Computed values

amorphous SiO2 with 1.4 free OH per nm², etch step (*O)3SiF + HF(g) → (*O)2SiF2 + *OH (HF breaking the Si-O back bond), at the Si that starts bonded to F at 1.58, O at 1.63, O at 1.63 and O at 1.65 Å, whose 1.65 Å bond breaks, 1.45 nm² cell by HSE06-D3(BJ)//r2SCAN+rVV10 (remark: r2SCAN+rVV10 missed its lab check on barriers; one patch of a glass that a learned potential made; one site of one small amorphous model; other bonds change too; the surface is metastable, as it has a lower form) → energy barrier from the adsorbed reactants to the transition state 1.36 eV, transition-state energy minus the sum of the isolated reactant energies 0.79 eV, reverse barrier 2.84 eV